Computed values

Within r²SCAN, the (101) surface of TbCo4B4 [P42/nmc] (ending in half a plane of Tb2B2 over Co, Co2B3, Co, Co, Co2B3, Co, Tb2B2 and Co) is found to have an outward shift δz of outer B atoms with respect to mid-slab of -0.29 Å and an outward shift δz of outer Tb atoms with respect to mid-slab of 0.00 Å. A neutral O vacancy in orthorhombic YScO₃ [Ibca] (16f position, fractional coordinates 0.11, 0.15, 0.87, oxygen-rich environment) was studied in r²SCAN, where its formation enthalpy equals 6.88 eV. Within r2SCAN+rVV10 with HSE06 band edges, a Se-on-Zn antisite in tetragonal CdZnSe₂ [P4̄m2] (growth conditions giving the lowest defect formation energy) (remark: further charges may be stable) is found to have a defect formation energy of the +2 charge state for EF at the valence band edge of 0.98 eV, a defect formation energy of the +1 charge state for EF at the valence band edge of 1.02 eV, a defect formation energy of the 0 charge state for EF at the valence band edge of 1.48 eV, a defect formation energy of the -1 charge state for EF at the valence band edge of 2.99 eV and a defect formation energy of the -2 charge state for EF at the valence band edge of 4.43 eV. Within r2SCAN+rVV10 with HSE06 band edges, a F dopant on a S site in delta-GeS₂ [I4₁/acd] (16d site (0, 0.25, 0.01)) is found to have an emission FWHM at room temperature for electron capture in charge state +1 of 0.54 eV.